DFT results

Crystal  Symmetry  Case  Functional  Remark  Result  observed
CuYGeS$_4$  I$\bar{4}$  -  r²SCAN  doubtful: it relaxed to a cell whose proportions differ from the given one's by over 8%  volume per atom 22.5 A^3/atom  -
PbBrI  R$\bar{3}$m  -2% biaxial strain in the (0001) plane  HSE06+D3  -  volume per atom 39.8 A^3/atom  -
Li$_2$BiAsO$_6$  C2  -  PBEsol  -  enthalpy of formation -1.44 eV/atom  -
VSnSSe$_3$  Cm  on the lattice of ZrSnSSe3  r²SCAN+D3(BJ)  -  mean nearest-neighbour (NN) spacing 2.529 Å; mean bond length between the V site and its 6 nearest neighbours 2.542 Å  -
AlAsSe$_3$  C2/m  -  rVV10  -  volume per atom 27.1 A^3/atom  -
aluminum indium tungsten oxide AlInWO6  P312  -2% (10-10) biaxial strain  BEEF-vdW  -  energy relative to the unstrained structure 11.14 meV atom⁻¹; half-trace of the in-plane stress tensor (compression negative) -8.064 GPa  -
ScMoN$_3$  Pmc2$_1$  -  HSE06  -  volume per atom 11.8 A^3/atom  -
Hf$_8$Ag$_2$CuNi  I4/mmm  -  HSE06  -  enthalpy of formation -0.15 eV/atom  -
Ti2TaW5  C2/m  +4.5% biaxial strain in the (001) plane  PBEsol  -  electronic DOS in a window of about ±0.2 eV centered on the Fermi energy 0.818 states/eV per atom; energy relative to the unstrained structure 59.33 meV atom⁻¹; half-trace of the in-plane stress tensor (compression negative) 13.83 GPa  -
TaMoCo2  Pmmm  -  PBEsol  -  volume per atom 13.1 A^3/atom  -
SnSO  P2$_1$2$_1$2  on the lattice of PbSO  optB86b-vdW  -  calculated E$_g$ 0.00 eV  -
Sc3InN4  Pm-3m  -  HSE12s  -  calculated E$_g$ (direct) 1.961 eV  -
CaMnSi$_2$O$_6$  R$\bar{3}$  -1% uniaxial strain along [11-20]  HSE06  -  cell length a 5.266 Å; c-axis length 16.07 Å; ρ 3.216 g cm⁻³; mean nearest-neighbour (NN) spacing 1.711 Å; shortest bond length from Ca to its first coordination sphere 2.353 Å; maximum first-shell bond length around calcium 2.365 Å  unstrained CaMnSi2O6 (johannsenite, C2/c): density 3.4 g/cm³
Sc$_2$HfN$_3$  P$\bar{3}$m1  -  r²SCAN  -  intrinsic resistivity at 300 K 13.3 μΩ·cm  -
LaGaSe$_2$  P2$_1$  at 2 GPa  r²SCAN  without LO-TO splitting  highest phonon wavenumber at q = 0 (without LO–TO splitting) 233 cm-1  -
HfMoS$_3$Te  P3m1  at 0.5 GPa  r²SCAN+D3(BJ)  -  cell length a 3.358 Å; c-axis length 12.90 Å; ρ 6.567 g cm⁻³; mean nearest-neighbour (NN) spacing 2.531 Å; shortest bond length from S to its first coordination sphere 2.448 Å; maximum first-shell bond length around sulfur 2.465 Å  -